First-principles data

Calculations on the (010) surface of SrAu2SnS4 (I222) (7.6 Å film) with r2SCAN yield an electron affinity of 4.02 eV.
Calculations on the orthorhombic HgZn2Te3 (010) surface (Imm2) (6.6 Å thick film) with LDA yield an electron affinity of 3.79 eV.
With LDA, we obtain for a sheet of TiSn3S8 (P2/m) (2 layers) an electron affinity of 6.26 eV.
With LDA, we obtain for the rhombohedral CdIn4As4Se (11-20) surface (R3m) (4.3 Å thick film) an electron affinity of 3.93 eV.